rhombohedral Sb2Te3 (space group R-3m), Cr_i / r2SCAN+rVV10 (remark: a lower state may be missing) / unpaired electrons (charge +1) 5 / local moment on the Cr atom (charge +1, in its PAW sphere) 3.59 μB